DFT results

Within r2SCAN+rVV10, a-S₅₄Sb₄₆ (remark: a learned potential made the glass) is found to have a mean Born effective charge (BEC) on sulfur atoms of -2.19 e and a mean Born effective charge (BEC) on antimony atoms of 2.58 e.
amorphous Al70Hf23Nb7 oxide was studied in r2SCAN+rVV10 (remark: a learned potential made the glass), where its mean Born effective charge (BEC) on aluminum atoms equals 2.92 e, its mean Born effective charge (BEC) on hafnium atoms equals 4.70 e, its mean Born effective charge (BEC) on niobium atoms equals 5.24 e and its mean Born effective charge (BEC) on oxygen atoms equals -2.07 e.
Within r2SCAN+rVV10, a-Ge₂₆S₅₈Te₁₆ (remark: a learned potential made the glass) is found to have a mean Born effective charge (BEC) on germanium atoms of 2.57 e, a mean Born effective charge (BEC) on sulfur atoms of -1.29 e and a mean Born effective charge (BEC) on tellurium atoms of 0.48 e.
a-Si₀.₈₁Al₀.₁₂B₀.₀₇O₁.₉₀₅ was studied in r2SCAN+rVV10 (remark: a learned potential made the glass; the cells have voids), where its mean Born effective charge (BEC) on aluminum atoms equals 2.59 e, its mean Born effective charge (BEC) on boron atoms equals 2.17 e, its mean Born effective charge (BEC) on oxygen atoms equals -1.60 e and its mean Born effective charge (BEC) on silicon atoms equals 3.18 e.
a-As₂₇Se₇₃ was studied in r2SCAN+rVV10 (remark: a learned potential made the glass), where its mean Born effective charge (BEC) on arsenic atoms equals 1.73 e and its mean Born effective charge (BEC) on selenium atoms equals -0.64 e.
Within r2SCAN+rVV10, amorphous Si54La40B6 oxynitride with 35% N (remark: a learned potential made the glass) is found to have a mean Born effective charge (BEC) on boron atoms of 1.97 e, a mean Born effective charge (BEC) on lanthanum atoms of 4.02 e, a mean Born effective charge (BEC) on nitrogen atoms of -2.49 e, a mean Born effective charge (BEC) on oxygen atoms of -2.16 e and a mean Born effective charge (BEC) on silicon atoms of 3.16 e.
Within r2SCAN+rVV10, a-In₀.₄₆Ge₀.₂₂Sn₀.₁₉Zn₀.₁₃O₁.₆₄ (remark: a learned potential made the glass) is found to have a mean Born effective charge (BEC) on germanium atoms of 3.58 e, a mean Born effective charge (BEC) on indium atoms of 3.33 e, a mean Born effective charge (BEC) on oxygen atoms of -2.06 e, a mean Born effective charge (BEC) on tin atoms of 4.04 e and a mean Born effective charge (BEC) on zinc atoms of 2.19 e.
Within r2SCAN+rVV10, amorphous Ge38As19Se43 (remark: a learned potential made the glass) is found to have a mean Born effective charge (BEC) on arsenic atoms of -0.10 e, a mean Born effective charge (BEC) on germanium atoms of 2.00 e and a mean Born effective charge (BEC) on selenium atoms of -1.70 e.
a-Sb₄₈Se₅₂ was studied in r2SCAN+rVV10 (remark: a learned potential made the glass), where its mean Born effective charge (BEC) on antimony atoms equals 2.50 e and its mean Born effective charge (BEC) on selenium atoms equals -2.31 e.
amorphous Ta75La19Zn6 oxide was studied in r2SCAN+rVV10 (remark: a learned potential made the glass), where its mean Born effective charge (BEC) on lanthanum atoms equals 4.44 e, its mean Born effective charge (BEC) on oxygen atoms equals -2.41 e, its mean Born effective charge (BEC) on tantalum atoms equals 5.87 e and its mean Born effective charge (BEC) on zinc atoms equals 2.39 e.
Within r2SCAN+rVV10, a-Al₀.₅₄Ca₀.₃Si₀.₁₆OxNy (N/(N+O) = 0.38) (remark: a learned potential made the glass) is found to have a mean Born effective charge (BEC) on aluminum atoms of 2.51 e, a mean Born effective charge (BEC) on calcium atoms of 2.37 e, a mean Born effective charge (BEC) on nitrogen atoms of -2.29 e, a mean Born effective charge (BEC) on oxygen atoms of -2.00 e and a mean Born effective charge (BEC) on silicon atoms of 2.95 e.
Within r2SCAN+rVV10, a-Si₀.₅₂N₀.₂₅C₀.₂₃ (2.590 g/cm3) (remark: a learned potential made the glass) is found to have a mean Born effective charge (BEC) on carbon atoms of -2.58 e, a mean Born effective charge (BEC) on nitrogen atoms of -2.91 e and a mean Born effective charge (BEC) on silicon atoms of 2.55 e.
amorphous Al80Hf20 oxynitride with 50% N was studied in r2SCAN+rVV10 (remark: a learned potential made the glass), where its mean Born effective charge (BEC) on aluminum atoms equals 2.73 e, its mean Born effective charge (BEC) on hafnium atoms equals 4.40 e, its mean Born effective charge (BEC) on nitrogen atoms equals -2.56 e and its mean Born effective charge (BEC) on oxygen atoms equals -2.20 e.
a-Si₀.₆₈Al₀.₁₉Zr₀.₁₃O₁.₉₀₅ was studied in r2SCAN+rVV10 (remark: a learned potential made the glass; the cells have voids), where its mean Born effective charge (BEC) on aluminum atoms equals 2.67 e, its mean Born effective charge (BEC) on oxygen atoms equals -1.73 e, its mean Born effective charge (BEC) on silicon atoms equals 3.28 e and its mean Born effective charge (BEC) on zirconium atoms equals 4.30 e.
amorphous Si94Ca6 oxide was studied in r2SCAN+rVV10 (remark: a learned potential made the glass), where its mean Born effective charge (BEC) on calcium atoms equals 2.31 e, its mean Born effective charge (BEC) on oxygen atoms equals -1.62 e and its mean Born effective charge (BEC) on silicon atoms equals 3.20 e.
Within r2SCAN+rVV10, a-Hf₀.₇₁Y₀.₁₉Si₀.₁O₁.₉₀₅ (remark: a learned potential made the glass) is found to have a mean Born effective charge (BEC) on hafnium atoms of 4.89 e, a mean Born effective charge (BEC) on oxygen atoms of -2.39 e, a mean Born effective charge (BEC) on silicon atoms of 3.45 e and a mean Born effective charge (BEC) on yttrium atoms of 3.90 e.
amorphous Hf70La30 oxynitride with 31% N was studied in r2SCAN+rVV10 (remark: a learned potential made the glass), where its mean Born effective charge (BEC) on hafnium atoms equals 4.68 e, its mean Born effective charge (BEC) on lanthanum atoms equals 4.29 e, its mean Born effective charge (BEC) on nitrogen atoms equals -3.22 e and its mean Born effective charge (BEC) on oxygen atoms equals -2.67 e.
Within r2SCAN+rVV10, a-B₀.₆₁Si₀.₂₃Y₀.₁₆O₁.₆₁₅ (remark: a learned potential made the glass) is found to have a mean Born effective charge (BEC) on boron atoms of 2.30 e, a mean Born effective charge (BEC) on oxygen atoms of -1.69 e, a mean Born effective charge (BEC) on silicon atoms of 3.29 e and a mean Born effective charge (BEC) on yttrium atoms of 3.60 e.
Within r2SCAN+rVV10, a-Si₀.₇₈Al₀.₂₂OxNy (N/(N+O) = 0.21) (remark: a learned potential made the glass) is found to have a mean Born effective charge (BEC) on aluminum atoms of 2.71 e, a mean Born effective charge (BEC) on nitrogen atoms of -2.06 e, a mean Born effective charge (BEC) on oxygen atoms of -1.74 e and a mean Born effective charge (BEC) on silicon atoms of 3.19 e.
a-Si₀.₇₈Al₀.₂₂OxNy (N/(N+O) = 0.6) was studied in r2SCAN+rVV10 (remark: a learned potential made the glass), where its mean Born effective charge (BEC) on aluminum atoms equals 2.84 e, its mean Born effective charge (BEC) on nitrogen atoms equals -2.28 e, its mean Born effective charge (BEC) on oxygen atoms equals -1.95 e and its mean Born effective charge (BEC) on silicon atoms equals 3.22 e.
a-Hf₀.₆₇Ti₀.₂₃Nb₀.₁O₂.₀₅ was studied in r2SCAN+rVV10 (remark: a learned potential made the glass), where its mean Born effective charge (BEC) on hafnium atoms equals 5.19 e, its mean Born effective charge (BEC) on niobium atoms equals 5.76 e, its mean Born effective charge (BEC) on oxygen atoms equals -2.51 e and its mean Born effective charge (BEC) on titanium atoms equals 4.75 e.
a-Si₀.₆₉Zr₀.₂₄B₀.₀₇OxNy (N/(N+O) = 0.5) was studied in r2SCAN+rVV10 (remark: a learned potential made the glass), where its mean Born effective charge (BEC) on boron atoms equals 2.07 e, its mean Born effective charge (BEC) on nitrogen atoms equals -2.44 e, its mean Born effective charge (BEC) on oxygen atoms equals -2.06 e, its mean Born effective charge (BEC) on silicon atoms equals 3.35 e and its mean Born effective charge (BEC) on zirconium atoms equals 4.52 e.
Within r2SCAN+rVV10, a-Ge₃₇Se₆₃ (remark: a learned potential made the glass) is found to have a mean Born effective charge (BEC) on germanium atoms of 2.35 e and a mean Born effective charge (BEC) on selenium atoms of -1.38 e.
Within r2SCAN+rVV10, a-Si₀.₇₁Ge₀.₁₅Al₀.₁₄O₁.₉₃ (remark: a learned potential made the glass) is found to have a mean Born effective charge (BEC) on aluminum atoms of 2.69 e, a mean Born effective charge (BEC) on germanium atoms of 3.13 e, a mean Born effective charge (BEC) on oxygen atoms of -1.61 e and a mean Born effective charge (BEC) on silicon atoms of 3.19 e.